Computed values

Tl3SeBr (Pnma) | HSE06+D3 | calculated Eg: 1.1 eV
ilmenite-type ZnTiO3 (R-3), ion: Zn, by: vacancy, directions: 1 | r2SCAN (on a learned potential's structures, which DFT didn't relax again where its forces were small, with any size correction from that potential's own relaxations) | zinc vacancy migration energy: 0.77 eV
CaIr2Si2 (I4/mmm) | r2SCAN | mean atomic volume: 17 Å³ per atom
GaN: GaN with 1 O and 3 H added, and 1 Ga and 1 N removed, in charge state +1, structure 2429c8 | Our DFT code (PBEsol) | E − E_start: 0.64 eV
tetragonal ThAs2 | r2SCAN | heat of formation: -1.2 eV per atom
UWO6 (R-3) | r2SCAN | mean atomic volume: 15 Å³ per atom
10 µm of 2H-AlGaN2, doped to 1e16 cm⁻³ | VASP (PBE) | BV: 2140 V | maximum field strength at breakdown: 3.18 MV/cm | log10 of the tunneling current at the breakdown voltage: -4.96 A/cm² | field strength for an electron impact ionisation rate of 10⁴ per cm: 4.60 MV/cm
B2 YAu(110) slab | PBE | surface energy σ: 1.0 J/m²
BePdF4 (C2/c) | r2SCAN | magnetization M: 0.0 μ_B/atom
SrHCl (P4/nmm) | r2SCAN | magnetization M: 0.0 μ_B/atom
WSi(001) slab (P4/nmm) | PBE | surface energy σ: 2.3 J/m²
CuHgCl3 (C2/c) | r2SCAN+rVV10 | mean atomic volume: 23 Å³ per atom
ScCoNiSi2 (P4/nmm) | r2SCAN | ρ: 5.36 g/cm3 | E_coh per atom: 5.31 eV per atom | DOS(EF): 0.479 per eV per atom
GaAs, doped with 10^20.5 cm⁻³ Be, grown at 900 °C with anion share 0.7 | Our DFT code (r2SCAN) (remark: in holes, at the solubility limit) | common logarithm of the doping limit per cubic centimetre: 20.64
Cs3Pb2F11 (I4/mmm) | HSE06 | calculated Eg: 5.3 eV
BaLaAu (Cmcm) | PBE | ρ: 6.61 g/cm3 | energy above the convex hull of competing phases: 72 meV atom⁻¹ | E_coh per atom: 3.54 eV per atom | DOS(EF): 1.36 per eV per atom
RaBeSe2 (C2/c) | r2SCAN+rVV10 | mean atomic volume: 27 Å³ per atom
InAlO3 (R3c) | r2SCAN | mean atomic volume: 10 Å³ per atom
Pd2ZrAl (P63/mmc) | r2SCAN | ρ: 8.05 g/cm3 | energy above the convex hull of competing phases: -18 meV atom⁻¹ | E_coh per atom: 5.23 eV per atom | DOS(EF): 0.68 per eV per atom
Ac2ZnTiO6 (Fm-3m) | r2SCANh | magnetization M: 0.0 μ_B/atom
BaRh3AlP2 (P4/nmm) | r2SCAN | heat of formation: -1.1 eV per atom
3C-SiC:NV⁻ (Ge cap, Sn side, Sn back, strain (0, +2, +2)%) | PBE spin-spin tensor | axial ZFS parameter: 1672 MHz | E: 23.8 MHz
WS2 grown in a hydrogen ambient (10^−3.5 bar, 600 °C, anion share 0.3) with Ta at a doping level of 10^17.1 cm⁻³ and given a post-growth anneal at 425 °C | VASP (PBEsol with hybrid band edges) (remark: hydrogen from H2 or its compound with the anion, whichever gives it the lower chemical potential) | log₁₀ of the valence-band hole concentration in cm⁻³: 16.25 | dopant chemical potential relative to saturation: -1.05 eV
Cs2Cu(SH)S (C2/m) | r2SCAN+rVV10 | heat of formation: -0.9 eV per atom
In4P3As/GaIn3As4 (cation first, ε = +0% in GaIn3As4) | PBEsol | absolute strain in the barrier layer: 0.843 %
UFe2Ge2 (I4/mmm) | r2SCAN | heat of formation: -0.3 eV per atom
ThBrCl (P-3m1) | r2SCAN+rVV10 | calculated direct band gap: 0.71 eV
SiB3CP3 (P3m1) | r2SCAN | heat of formation: -0.4 eV per atom
LiInO2 (R-3m) | r2SCAN | mean atomic volume: 11 Å³ per atom
Li3Cu5Ge4O12 (P2/m) | r2SCAN | magnetization M: 0.0 μ_B/atom
LuAgTe2 (P-421m) | r2SCAN+rVV10 | ρ: 7.91 g/cm3 | energy above the convex hull of competing phases: 4 meV atom⁻¹ | E_coh per atom: 4.16 eV per atom [lab value: LuAgTe2 (trigonal, CuScS2 type, P3m1): density = 8.06 g/cm³ (X-ray)]
CsNaPd4Si4 (Amm2) | r2SCAN | magnetization M: 0.0 μ_B/atom